Simulation summary

Calculations on substitutional carbon on the oxygen site (C$_{\mathrm{O}}$) in rutile stannic oxide in #136 (N↑ − N↓ equivalent to 0 μB at q = +4 and 1 μB at q = +3, higher-lying local minimum at q = +3) with DD-r2SCAN (remark: it has rearranged away from the named sites; one charge is never the lowest (negative U); the same atoms are lower as another defect; an unsure charge correction) yield a mass-weighted atomic displacement between the relaxed +4 and +3 charge states of 3.26 amu^½ Å and a max. atomic displacement, +4/+3 of 0.21 Å.
Calculations on interstitial O near the interface of amorphous HfO2 on amorphous In2O3 (0.3 Å into the amorphous HfO2 from interface 2, bonded to 1 Hf + 2 O at charge +2, bonded to 3 Hf at charge -2) with hybrid DFT (HSE06) (remark: one site in one model; includes a wider rearrangement of the stack; its depth differs with its charge; this method missed its lab check; includes rebonding) yield a ΔQ between the relaxed geometries of charge states 0 and -2 of 25.8 amu^½ Å.
With DD-r2SCAN, we obtain for substitutional germanium on the cadmium site (Ge$_{\mathrm{Cd}}$) in cubic cadmium(II) telluride (N↑ − N↓ equivalent to 1 μB at q = +1 and 0 μB at q = 0) a mass-weighted atomic displacement between the relaxed +1 and 0 charge states of 3.82 amu^½ Å and a max. atomic displacement, +1/0 of 0.13 Å.
Calculations on a boron monovacancy (V$_{\mathrm{B}}$) in BN (boron nitride) in #216 (N↑ − N↓ equivalent to 2 μB at q = +1 and 3 μB at q = 0, higher-lying local minimum at q = +1) with HISS (remark: may be a broken-symmetry spin state) yield a mass-weighted atomic displacement between the relaxed +1 and 0 charge states of 0.53 amu^½ Å and a max. atomic displacement, +1/0 of 0.06 Å.
With hybrid DFT (HSE06), we obtain for substitutional magnesium on the aluminum site (Mg$_{\mathrm{Al}}$) in wurtzite aluminium nitride in #186 (N↑ − N↓ equivalent to 1 μB at q = 0 and 0 μB at q = -1) a mass-weighted atomic displacement between the relaxed 0 and -1 charge states of 1.14 amu^½ Å and a max. atomic displacement, 0/-1 of 0.13 Å.
With DFT (r2SCAN), we obtain for the sulfur–vacancy complex (S$_{\mathrm{C}}$–V$_{\mathrm{Si}}$) in 4H-carborundum (on a hexagonal Si lattice site and a quasi-cubic C lattice site, total spin moment 1 μB in the +1 charge state and 2 μB in the 0 charge state) (remark: the spin is unsure; may be a broken-symmetry spin state) a mass-weighted atomic displacement between the relaxed +1 and 0 charge states of 0.76 amu^½ Å and a max. atomic displacement, +1/0 of 0.09 Å.
With DFT (r2SCAN), we obtain for a nitrogen interstitial defect (N$_{\mathrm{i}}$) in alpha-aluminium oxide (N↑ − N↓ equivalent to 2 μB at q = +1 and 1 μB at q = 0) (remark: the same atoms are lower as another defect) a mass-weighted atomic displacement between the relaxed +1 and 0 charge states of 2.99 amu^½ Å and a max. atomic displacement, +1/0 of 0.46 Å.
With HISS, we obtain for substitutional nickel on the zirconium site (Ni$_{\mathrm{Zr}}$) in baddeleyite (zirconium oxide) (N↑ − N↓ equivalent to 2 μB at q = +2 and 1 μB at q = +1, higher-lying local minimum at q = +1) (remark: the same atoms are lower as another defect) a mass-weighted atomic displacement between the relaxed +2 and +1 charge states of 2.58 amu^½ Å and a max. atomic displacement, +2/+1 of 0.14 Å.
Calculations on the yttrium–vacancy complex (Y$_{\mathrm{Zr}}$–V$_{\mathrm{O}}$) in HfZrO$_{4}$ (hafnium zirconate) in #7 (O site, 1 Hf + 2 Zr neighbours at a mean 2.11 Å, net moment 0 μB at charge -1 and 1 μB at charge -2, metastable form at charge -1) with HISS (remark: one charge is never the lowest (negative U); the pair isn't bound at some charges) yield a mass-weighted atomic displacement between the relaxed -1 and -2 charge states of 2.28 amu^½ Å and a max. atomic displacement, -1/-2 of 0.13 Å.
With DD-r2SCAN, we obtain for C on As's site next to a vacancy of As in zinc-blende GaAs in F-43m (net spin 1 μB at charge -1 and 0 μB at charge -2) (remark: one charge is never the lowest (negative U); the pair isn't bound at some charges) a mass-weighted atomic displacement between the relaxed -1 and -2 charge states of 9.87 amu^½ Å and a max. atomic displacement, -1/-2 of 0.71 Å.
With HISS, we obtain for B on Si's site next to interstitial Si in diamond cubic Si in Fd-3m (net spin 0 μB at charge +1 and 1 μB at charge 0) (remark: one charge is never the lowest (negative U)) a mass-weighted atomic displacement between the relaxed +1 and 0 charge states of 4.71 amu^½ Å and a max. atomic displacement, +1/0 of 0.58 Å.
Calculations on an interface-adjacent O interstitial in the Al$_{2}$O$_{3}$/GaN(0001) heterostructure (2.2 Å into the GaN from interface 1, the Ga face, (0001), of GaN against Al2O3, bonded to 4 Ga at charge +2, bonded to 3 Ga at charge -2) with hybrid DFT (HSE06) (remark: one site in one model; not converged with the cell's size; this method missed its lab check; includes rebonding) yield a ΔQ between the relaxed geometries of charge states 0 and -2 of 10.3 amu^½ Å.